Computed values

HSE06 gives N substituting for S in free-standing monolayer 1T-ZrS₂ (remark: a shallow level, mostly set by the cell's size; depends on the cell's size; one charge is never the lowest in HSE06 (negative U); such values missed their lab check) a transition level above valence band (0/-1) of 0.21 eV, a transition level below conduction band (0/-1) of 1.84 eV and a transition level relative to the vacuum level (0/-1) of -6.89 eV.